DFT results

[r2SCAN+rVV10] TlLuSe2 in R-3m: average volume of thallium atoms by Bader partitioning = 29.9 Å^3, average volume of lutetium atoms by Bader partitioning = 14.6 Å^3, average volume of selenium atoms by Bader partitioning = 32.6 Å^3
[DFT-r2SCAN] YSc2AuC in No. 123: average volume of yttrium atoms by Bader partitioning = 15.4 Å^3, average volume of scandium atoms by Bader partitioning = 11.9 Å^3, average volume of gold atoms by Bader partitioning = 40.4 Å^3, average volume of carbon atoms by Bader partitioning = 17.8 Å^3
[DFT-r2SCAN] CaY2Au4Zn in No. 166: average volume of calcium atoms by Bader partitioning = 12.8 Å^3, average volume of yttrium atoms by Bader partitioning = 14.9 Å^3, average volume of gold atoms by Bader partitioning = 27.9 Å^3, average volume of zinc atoms by Bader partitioning = 16.0 Å^3
[DFT-r2SCAN] Sr3Au4Ge4 in Immm: average volume of strontium atoms by Bader partitioning = 19.4 Å^3, average volume of gold atoms by Bader partitioning = 28.6 Å^3, average volume of germanium atoms by Bader partitioning = 22.3 Å^3
[DFT-r2SCAN] Sr8MgPd2 in C2/m: average volume of strontium atoms by Bader partitioning = 31.3 Å^3, average volume of magnesium atoms by Bader partitioning = 77.3 Å^3, average volume of palladium atoms by Bader partitioning = 57.2 Å^3
[DFT-r2SCAN] NaPtPaS3 in No. 63: average volume of sodium atoms by Bader partitioning = 10.0 Å^3, average volume of platinum atoms by Bader partitioning = 21.3 Å^3, average volume of protactinium atoms by Bader partitioning = 18.4 Å^3, average volume of sulfur atoms by Bader partitioning = 26.5 Å^3
[r2SCAN+U] Tl4FeF6 in No. 128: average volume of thallium atoms by Bader partitioning = 29.0 Å^3, average volume of iron atoms by Bader partitioning = 9.2 Å^3, average volume of fluorine atoms by Bader partitioning = 15.4 Å^3
[DFT-r2SCAN] V2Pd13 in No. 2: average volume of vanadium atoms by Bader partitioning = 10.0 Å^3, average volume of palladium atoms by Bader partitioning = 15.4 Å^3
[DFT-r2SCAN] HfCu2 in No. 191: average volume of hafnium atoms by Bader partitioning = 14.2 Å^3, average volume of copper atoms by Bader partitioning = 15.1 Å^3
[DFT-r2SCAN] Pt5Se4 in No. 14: average volume of platinum atoms by Bader partitioning = 18.5 Å^3, average volume of selenium atoms by Bader partitioning = 19.1 Å^3
[DFT-r2SCAN] RbCeCu2P2 in P-3m1: average volume of rubidium atoms by Bader partitioning = 27.5 Å^3, average volume of cerium atoms by Bader partitioning = 19.4 Å^3, average volume of copper atoms by Bader partitioning = 16.6 Å^3, average volume of phosphorus atoms by Bader partitioning = 25.7 Å^3
[r2SCAN+rVV10] C14H13IN2PdS in No. 2: average volume of nitrogen atoms by Bader partitioning = 12.1 Å^3, average volume of hydrogen atoms by Bader partitioning = 7.0 Å^3, average volume of palladium atoms by Bader partitioning = 21.8 Å^3, average volume of carbon atoms by Bader partitioning = 10.3 Å^3, average volume of sulfur atoms by Bader partitioning = 21.1 Å^3, average volume of iodine atoms by Bader partitioning = 48.7 Å^3